DFT results

[r²SCAN with spin-orbit coupling] CoTlO₂ (P2₁/m, No. 11): E_inv (r2SCAN, negative for inverted bands) = 0.92 eV